With r2SCAN+rVV10, we obtain for KSbP2Se6 [P21] a highest piezoelectric coupling k² for thickness-shear vibration of 3.4 %, a highest e<sub>31</sub>,f of a substrate-clamped film of 0.22 C m⁻² and a (e<sub>31</sub>,f²/ε)_max of 0.4 GPa. Calculations on Ga<sub>3</sub>Ba<sub>3</sub>Si<sub>2</sub>AsO<sub>14</sub> [P321] with PBEsol yield a highest piezoelectric coupling k² for thickness-shear vibration of 5.7 %, a highest e<sub>31</sub>,f of a substrate-clamped film of 0.74 C m⁻² and a (e<sub>31</sub>,f²/ε)_max of 5.6 GPa. Calculations on BaNa<sub>2</sub>SiO<sub>4</sub> [I-42m] with PBEsol yield a highest piezoelectric coupling k² for thickness-shear vibration of 3.9 %, a highest e<sub>31</sub>,f of a substrate-clamped film of 0.83 C m⁻² and a (e<sub>31</sub>,f²/ε)_max of 5.1 GPa. Calculations on AgGaSiSe4 [I-4] with r²SCAN yield a highest piezoelectric coupling k² for thickness-shear vibration of 1.7 %, a highest e<sub>31</sub>,f of a substrate-clamped film of 0.23 C m⁻² and a (e<sub>31</sub>,f²/ε)_max of 0.6 GPa.